Computed values

1. Ru₃GaC (space group #221), in the unit cell of Co₃GaC: r²SCAN bulk elastic modulus 702 GPa
2. TiC (space group P63/mmc), at 4 GPa: WC DOS within ~0.2 eV of EF 0.256 states/eV per atom, ⟨vF⟩ 4.347 10⁵ m/s
3. YHfCoGe2 (space group I-4m2): LDA (remark: doubtful: it includes the strain energy of another functional's geometry) heat of formation -0.6 eV per atom
4. Ba₃Pd₂Cd₂ (space group #71), in the unit cell of Ba₃Pd₂Zn₂: PBEsol DOS within ~0.2 eV of EF 0.519 states/eV per atom
5. Co₂₁NiPt₂ (space group #71), under an applied pressure of 1.5 GPa: r²SCAN cell volume per atom 11 Å3/atom
6. La2Zn2Cu (space group C2/m): r²SCAN mean first-shell distance at the Zn site 3.042 Å
7. Ta5WMo4 (space group P4/mmm): EAM (force field) lowest optical phonon frequency at Γ (imaginary shown as negative) 51.15 1/cm
8. InB₂N₃ (space group #176), under an applied pressure of 1 GPa: HSE06 computed bandgap 3.0 eV
9. LiLaAu2Zn2 (space group C2/m): r²SCAN average nearest-neighbor distance at the 12-coordinate Li site 2.923 Å
10. RuAg₂Cu₃ (space group #156), +1.2% (0001) biaxial strain: PBEsol strain perpendicular to the (0001) plane -0.899 %
11. BaSrSbI (space group R3m): SevenNet-0 (machine-learned potential) heat of formation -1.4 eV per atom
12. Ge2BiNbO6 (space group R3): mBJ conduction-band effective mass 2.71 m₀